Re3P7 (Im-3m) was studied in r²SCAN, where its magnetic moment equals 0.00 Bohr magnetons per atom. Within r²SCAN, Li2Lu2Cu2P3 (P-3m1) is found to have a density of 6.81 g/cm^3, a decomposition energy (negative if stable) of 30 meV/atom, a cohesive energy of the solid of 4.35 eV atom⁻¹ and a D(E_F) of 0.17 per eV per atom.